Computed values

HSE06 predicts that CdRb4As2 (R-3m, #166) has a calculated minimum direct band gap of 1.30 eV.

r²SCAN+rVV10 gives Bi2Th3 (I4/mmm, #139) a theoretical density of 11.41 g/cm³, an atomization energy per atom of 5.47 eV atom⁻¹ and a total density of states (TDOS) at EF of 0.66 per eV per atom.

r²SCAN+U predicts that PdMnK2Cl6 (P4/m, #83) has a theoretical density of 3.08 g/cm³ and a formation energy with respect to competing phases of 30 meV per atom.

HSE06 gives defect chalcopyrite cadmium gallium telluride (I-4, #82) a calculated minimum direct band gap of 2.01 eV.

r2SCAN predicts that GdPdGe2 (Cmcm) has a net magnetization of 0.0 μB per atom.

r²SCAN+rVV10 gives RuFe2LiO6 (R3, #146) a maximum local moment m_max of 3.69 μB, a saturation magnetization of 0.83 T and an energy by which FM order is favored over the best competing order of 59 meV per magnetic atom.

r²SCAN+U gives CrAsO4 (chromium arsenate) (P21/c, #14) a net magnetization of 0.0 μB per atom.

r²SCAN+U fit to orders gives Mn2O3 (manganese(III) oxide) (Cc, #9) (transition: Curie) a Weiss temperature θ from a fit to spin-configuration energies of 241 K, a width of the magnon spectrum from mapping the energies of magnetic orders onto a spin model of 68 meV and a spin-wave stiffness constant from a fit to the energies of magnetic configurations of 56 meV Å². As measured, Mn2O3 (γ, I41/amd) has a Curie-Weiss temperature of -150 K (approximate).